Computed values

When a (10-12)-oriented surface of yttrium aluminum nitride (Y4AlN3) (space group #194) is calculated with DFT-r2SCAN, the surface formation energy is 1.4 J m-2.
When a (111)-oriented surface of iron manganese germanide (Fe2MnGe) (space group #225) is calculated with DFT-r2SCAN, the surface formation energy is 1.7 J m-2.
We ran DFT-r2SCAN on the (10-13) surface of TbAl2Ge2 (space group P-3m1) and found that its surface formation energy is 0.8 J m-2.
When intermetallic Y2Ga7(111) surface (space group #12) is calculated with DFT-r2SCAN, the surface formation energy is 0.8 J m-2.
We ran DFT-PBEsol on a (116)-oriented surface of praseodymium palladium arsenide (PrPd2As2) (space group #139) and found that its surface formation energy is 0.9 J m-2.
We ran r2SCAN+rVV10 on a (10-12)-oriented surface of hafnium tantalum germanide (Hf3Ta2Ge3) (space group #193) and found that its surface formation energy is 2.5 J m-2.
When the (001) surface of Pt2Mo-type VNi2 (space group Immm) (no spin) is calculated with DFT-r2SCAN, the surface formation energy is 3.0 J m-2.
We ran r2SCAN+rVV10 on Cu3GeTe4(103) surface (space group #121) and found that its surface formation energy is 0.6 J m-2.
When the (10-11) surface of MoN (space group P63/mmc) is calculated with DFT-r2SCAN, the surface formation energy is 2.1 J m-2.
We ran DFT-r2SCAN on intermetallic Mn4FeCo3(017) surface (space group #71) and found that its surface formation energy is 2.4 J m-2.
When a (01-15)-oriented surface of calcium nickel oxide (CaNi4O8) (space group #166) is calculated with r2SCAN+U (remark: may be polar), the surface formation energy is 1.0 J m-2.
When TiSi2O6(100) surface (space group #15) is calculated with DFT-r2SCAN, the surface formation energy is 0.8 J m-2.